A (010)-oriented surface of orthorhombic hafnium tin oxide (HfSnO4) [Cmmm, no. 65] (slab thickness = 13.8 Å) was studied in r2SCAN+rVV10, where its surface energy equals 1.54 J/m². Within PET-OMAD-S (machine-learned potential), the FeB-type YNi (010) surface [Pnma, no. 62] (slab thickness = 8.1 Å) is found to have a surface energy of 1.31 J/m². A (001)-oriented surface of stishovite (SiO2) [P4_2/mnm, no. 136] (slab thickness = 6.7 Å) was studied in PBE (remark: doubtful: it includes the strain energy of another functional's geometry), where its surface energy equals 2.73 J/m². Experimentally, SiO2 (amorphous) has a mean surface energy of 0.26 J/m² (296 K, total surface energy, anhydrous, heat of solution). Within PBEsol, a (11-20)-oriented surface of trigonal indium gallium aluminum phosphide (InGaAlP3) [P3m1, no. 156] (slab thickness = 5.9 Å) is found to have a surface energy of 0.85 J/m². Within r²SCAN, the (11-20) surface of δ-WN [P-6m2] (10.0 Å film) is found to have a surface energy of 1.86 J/m². the tetragonal Ga3As2Sb (100) surface [I-4m2, no. 119] (slab thickness = 8.2 Å) was studied in PBE (remark: doubtful: it includes the strain energy of another functional's geometry), where its surface energy equals 0.47 J/m². Within r2SCAN+D4, the trigonal Ga3AsSb2 (11-20) surface [P3m1, no. 156] (slab thickness = 6.4 Å) (remark: doubtful: it includes the strain energy of another functional's geometry) is found to have a surface energy of 0.69 J/m². Within PW91, the cubic Pt (111) surface [Fm-3m, no. 225] (slab thickness = 11.5 Å) (remark: doubtful: it includes the strain energy of another functional's geometry) is found to have a surface energy of 1.47 J/m². In the lab, Pt (Fm-3m) shows a mean surface energy of 2.28 J/m² (solid at melting point). A (100)-oriented surface of tetragonal magnesium lead oxide (MgPbO2) [P4/nmm, no. 129] (slab thickness = 8.0 Å) was studied in PBEsol, where its surface energy equals 0.75 J/m². The (110) surface of monoclinic Nb6C5 [C2/m] (9.0 Å film) was studied in PBE (remark: doubtful: it includes the strain energy of another functional's geometry), where its surface energy equals 2.70 J/m². Within PBEsol, the (10-10) surface of α-NaS [P-62m] (11.1 Å film) (remark: doubtful: it includes the strain energy of another functional's geometry) is found to have a surface energy of 0.45 J/m². The (100) surface of LaIrSi3 [I4mm] (6.4 Å film) was studied in PBE (remark: doubtful: it includes the strain energy of another functional's geometry), where its surface energy equals 1.23 J/m². Within LDA, the hexagonal intermetallic IrPtAu2 (11-20) surface [P-6m2, no. 187] (slab thickness = 6.9 Å) is found to have a surface energy of 1.85 J/m². Within PBE, the (100) surface of NbWMo [Fmm2] (4.8 Å film) (remark: doubtful: it includes the strain energy of another functional's geometry) is found to have a surface energy of 3.42 J/m². the ilmenite MgTiO3 (0001) surface (slab thickness = 18.7 Å) was studied in vdW-DF-cx (remark: doubtful: it includes the strain energy of another functional's geometry), where its surface energy equals 2.14 J/m². The (11-20) surface of GaInAsSb [R3m] (6.5 Å film) was studied in PBE (remark: doubtful: it includes the strain energy of another functional's geometry), where its surface energy equals 0.45 J/m².